Task: estimate the ωB97M-V/SMD//B3LYP-D4 result for the third intermediate in the aqueous cleavage of the Si-N bond of Si(NH2)2F-NHSiH3 (a cluster model of silicon nitride) by HF (6 further explicit waters, etchant at 1 mol/L, associative path; at this point: adduct).
Answer: Si-N Wiberg bond order (bond to the leaving group) 0.67, IAO partial charge of the central Si 1.84 e, IAO charge q(N) of the leaving atom -1.20 e and Wiberg bond index of the newly formed Si–O bond 0.44

Q: What does ωB97M-V/SMD//B3LYP-D4 give for the first transition state in the aqueous cleavage of the Si-N bond of Si(NH2)2F-NHSiH3 (a cluster model of silicon nitride) by F⁻ (2 further explicit waters, etchant at 1 mol/L, associative path; at this point: Si-O forms and H transfer)?
A: The Si-N Wiberg bond order (bond to the leaving group) is 0.77, the IAO partial charge of the central Si is 1.82 e, the IAO charge q(N) of the leaving atom is -1.19 e and the WBI(Si–O, forming) is 0.17.

Q: What does ωB97M-V/SMD//B3LYP-D4 give for the first-formed intermediate in the aqueous reaction of HF₂⁻ with the SiCN model cluster Si(CH₃)₂(NH₂)-NHSiH₃ that breaks the silicon–nitrogen bond (3 further explicit waters, etchant at 1 mol/L, associative path; at this point: adduct)?
A: The Si-N Wiberg bond order (bond to the leaving group) is 0.76, the IAO partial charge of the central Si is 1.63 e, the IAO charge q(N) of the leaving atom is -1.16 e and the Wiberg bond index of the newly formed Si–F bond is 0.44.

Q: What does ωB97M-V/SMD//B3LYP-D4 give for the fourth intermediate in the aqueous cleavage of the Si-N bond of Si(NH2)3-NH2 (a cluster model of silicon nitride) by HF with acetic acid (3 further explicit waters, etchant at 1 mol/L, its parts already together, associative path; at this point: adduct)?
A: The Si-N Wiberg bond order (bond to the leaving group) is 0.43, the IAO partial charge of the central Si is 1.76 e and the IAO charge q(N) of the leaving atom is -0.75 e.

Task: estimate the ωB97M-V/SMD//B3LYP-D4 result for the first intermediate in the aqueous cleavage of the Si-N bond of Si(NH2)3-NHSi(OH)3 (a cluster model of silicon nitride) by HF (3 further explicit waters, etchant at 1 mol/L, associative path; at this point: adduct).
Answer: Si-N Wiberg bond order (bond to the leaving group) 0.73, IAO partial charge of the central Si 1.78 e, IAO charge q(N) of the leaving atom -1.21 e and Wiberg bond index of the newly formed Si–F bond 0.48

Q: What does ωB97M-V/SMD//B3LYP-D4 give for the intermediate in the aqueous cleavage of the Si-N bond of Si(NHSiH3)3-NH2 (a cluster model of silicon nitride) by acid hydrolysis with H3O⁺ (3 further explicit waters, etchant at 1 mol/L, associative path; at this point: adduct)?
A: The Si-N Wiberg bond order (bond to the leaving group) is 0.44, the IAO partial charge of the central Si is 1.71 e, the IAO charge q(N) of the leaving atom is -0.76 e and the Wiberg bond index of the newly formed Si–O bond is 0.38.

Task: estimate the ωB97M-V/SMD//B3LYP-D4 result for the intermediate species in Si–N bond rupture via HF attack on Si(NH₂)₃-N(CH₃)₂ (a molecular model of SiCN) in aqueous medium (3 further explicit waters, etchant at 1 mol/L, associative path; at this point: adduct).
Answer: Si-N Wiberg bond order (bond to the leaving group) 0.36, IAO partial charge of the central Si 1.76 e, IAO charge q(N) of the leaving atom -0.48 e and Wiberg bond index of the newly formed Si–F bond 0.49

Q: What does ωB97M-V/SMD//B3LYP-D4 give for the third intermediate in the aqueous cleavage of the Si-N bond of Si(NH2)3-NHBH2 (a cluster model of SiBN) by acid hydrolysis with H3O⁺ (3 further explicit waters, etchant at 1 mol/L, associative path; at this point: adduct)?
A: The Si-N Wiberg bond order (bond to the leaving group) is 0.60, the IAO partial charge of the central Si is 1.75 e and the IAO charge q(N) of the leaving atom is -0.91 e.

Task: estimate the ωB97M-V/SMD//B3LYP-D4 result for the eighth transition state in the aqueous cleavage of the Si-N bond of Si(NH2)2F-NHSiH3 (a cluster model of silicon nitride) by water (helped by H3PO4) (3 further explicit waters, etchant at 1 mol/L, associative path; at this point: Si-N breaks).
Answer: Si-N Wiberg bond order (bond to the leaving group) 0.07, IAO partial charge of the central Si 1.88 e and IAO charge q(N) of the leaving atom -1.01 e

Q: What does ωB97M-V/SMD//B3LYP-D4 give for the third transition state in the aqueous cleavage of the Si-N bond of Si(NH2)2F-NHSiH3 (a cluster model of silicon nitride) by water (2 further explicit waters, in pure water, associative path; at this point: H transfer)?
A: The Si-N Wiberg bond order (bond to the leaving group) is 0.52, the IAO partial charge of the central Si is 1.82 e and the IAO charge q(N) of the leaving atom is -1.02 e.

Q: What does ωB97M-V/SMD//B3LYP-D4 give for the second transition state in the aqueous cleavage of the Si-N bond of SiH(NH2)2-NHSiH3 (a cluster model of hydrogen-rich nitride or polysilazane) by HF (3 further explicit waters, etchant at 1 mol/L, associative path; at this point: H transfer)?
A: The Si-N Wiberg bond order (bond to the leaving group) is 0.81, the IAO partial charge of the central Si is 1.57 e and the IAO charge q(N) of the leaving atom is -1.18 e.

Task: estimate the ωB97M-V/SMD//B3LYP-D4 result for TS3 (Si–N bond cleavage, Si nitride model cluster Si(NH₂)(OH)₂-NHSiH₃, aqueous HF₂⁻ etchant) (3 further explicit waters, etchant at 1 mol/L, associative path; at this point: H transfer).
Answer: Si-N Wiberg bond order (bond to the leaving group) 0.44, IAO partial charge of the central Si 1.86 e and IAO charge q(N) of the leaving atom -0.96 e

Q: What does ωB97M-V/SMD//B3LYP-D4 give for the second transition state in the aqueous cleavage of the Si-N bond of SiF-NH at a corner of the cage Si4(NH)6, whose other corners bear H (a cluster model of silicon nitride) by H3PO4 (3 further explicit waters, etchant at 1 mol/L, associative path; at this point: Si-N breaks)?
A: The Si-N Wiberg bond order (bond to the leaving group) is 0.23, the IAO partial charge of the central Si is 1.84 e and the IAO charge q(N) of the leaving atom is -0.98 e.

Q: What does ωB97M-V/SMD//B3LYP-D4 give for the first transition state in the aqueous cleavage of the Si-N bond of Si(OSiH3)2(NH2)-NHSiH3 (a cluster model of silicon oxynitride) by HF with H3O⁺ (3 further explicit waters, etchant at 1 mol/L, its parts already together, associative path; at this point: Si-F forms and 2 H transfers)?
A: The Si-N Wiberg bond order (bond to the leaving group) is 0.85, the IAO partial charge of the central Si is 1.85 e, the IAO charge q(N) of the leaving atom is -1.18 e and the WBI(Si–F, forming) is 0.11.

Task: estimate the ωB97M-V/SMD//B3LYP-D4 result for the second intermediate in the aqueous cleavage of the Si-N bond of SiF3-NHSiH3 (a cluster model of silicon nitride) by NH2O⁻ (3 further explicit waters, etchant at 1 mol/L, associative path; at this point: adduct).
Answer: Si-N Wiberg bond order (bond to the leaving group) 0.74, IAO partial charge of the central Si 1.95 e, IAO charge q(N) of the leaving atom -1.19 e and Wiberg bond index of the newly formed Si–O bond 0.64

Q: What does ωB97M-V/SMD//B3LYP-D4 give for the second reaction intermediate for cleavage of the Si–N bond in Si(NH₂)₃-NH₂ (silicon nitride cluster model) by HF₂⁻ in aqueous solution (3 further explicit waters, etchant at 1 mol/L, associative path; at this point: adduct)?
A: The Si-N Wiberg bond order (bond to the leaving group) is 0.41, the IAO partial charge of the central Si is 1.77 e, the IAO charge q(N) of the leaving atom is -0.78 e and the Wiberg bond index of the newly formed Si–F bond is 0.48.